Calculated properties

Compound  Space group  System  Theory  ¹¹B isotropic HFCC [MHz]  Dipolar hyperfine coupling T of ¹¹B (A∥ = a<sub>iso</sub> + 2T) [MHz]  ¹¹B nuclear quadrupole coupling eQV_zz/h [MHz]  Voronoi spin population of the atom [electrons]
h-boron nitride  P6<sub>3</sub>/mmc, No. 194  B<sub>N</sub>–O<sub>N</sub> complex, at the measured lattice, charge 0, spin 1/2, about C1 symmetry, nucleus: B with 1 N at 1.42 Å, 1 O at 1.53 Å and 1 B at 1.55 Å, 1.55 Å from the atom with the most spin  DD-PBE0 on HSE06 geometries  -9.71  9.91  -4.62  0.157